r2SCAN run on N impurity at the fcc Cu Σ9[1-10](111)/(-1-15) asymmetric tilt grain boundary, optimal segregation site, A = 1.00 nm² per solute atom finished: shortest N-Cu distance from the solute = 1.90 Å, Bader charge of the N solute = -1.22 e, Voronoi volume of the N solute = 7.9 Å³
HSE06 run on Ga-doped tetragonal (P42/nmc) Hf0.5Zr0.5O2 with Ga on 6.25% of cation sites and compensating vacancies on 1.56% of O sites, fully relaxed, single Hf15Zr15Ga2O63 SQS (remark: not checked against measurements; the tetragonal cell is distorted, and is tetragonal only on average) finished: shortest edge of the pseudocubic cell = 5.062 Å, middle edge of the pseudocubic cell = 5.068 Å, longest edge of the pseudocubic cell = 5.189 Å